First-principles data

r2SCAN gives β-Mg2V2O7(0 1 0) (O-terminated, with O, O and Mg2V beneath, from the bulk band edges) an electron affinity of 4.84 eV.
r2SCAN gives La2O2Se(10-10) [#164] (terminated by a half-occupied layer of Se, with LaO beneath, from the bulk band edges) an ionization energy of 5.54 eV.